DFT results

FrMgGaF6 (#74) by DFT (r2SCAN) → energy spacing of the two uppermost valence bands 0.00 eV
Cs3SrSn2Br9 (#164) by r2SCAN+rVV10 → energy spacing of the two uppermost valence bands 1.92 eV
MgScGaO4 (#74) by DFT (r2SCAN) → energy spacing of the two uppermost valence bands 0.01 eV
CsLiYCl5 (C2/c) by r2SCAN+rVV10 → energy spacing of the two uppermost valence bands 0.00 eV